SrPdSi [P213, cubic] | r²SCAN | atomic volume 23.2 Å^3/atom
Hf6Cd4Tl2N3 [P-3m1, trigonal] | r²SCAN | atomic volume 18.3 Å^3/atom